Simulation summary

NiAgIn$_4$ (P4/mmm, #123) was studied in DFT (PBEsol), where its bulk modulus equals 75 GPa.

Within DFT (PBEsol), MgIn$_2$GeN$_4$ (Pm, #6) is found to have a bulk modulus of 137 GPa.

Within DFT (PBEsol), YScIn$_2$N$_4$ (I4/mmm, #139) is found to have a bulk modulus of 179 GPa.

Within MACE-MPA-0 (machine-learned potential), Ti$_2$TaMo$_2$ (R-3m, #166) is found to have a bulk modulus of 190 GPa.

Within DFT (PBEsol), YZn$_3$Cu$_2$ (Cmmm, #65) is found to have a bulk modulus of 106 GPa.

Within HSE06 hybrid DFT, AlIn$_3$S$_4$ (Pm-3m, #221) is found to have a bulk modulus of 69 GPa.

Within DFT (PBEsol), MgYAu2Cd2 (P-3m1) is found to have a bulk modulus of 84 GPa.

TiWPtAl$_3$ (Amm2, #38) was studied in DFT (PBEsol), where its bulk modulus equals 171 GPa.

Within HSE06 hybrid DFT, K2Li2ThO4 (C2/m) is found to have a bulk modulus of 52 GPa.

Within SevenNet-l3i5 (machine-learned potential), Nb$_2$CuC (P6$_3$/mmc, #194) is found to have a bulk modulus of 185 GPa.

Within HSE06 hybrid DFT, Pd$_2$AlGa (P4/mmm, #123) is found to have a bulk modulus of 162 GPa.

ZnIn$_2$Se$_4$ (R3m, #160) was studied in vdW-DF-cx, where its bulk modulus equals 49 GPa.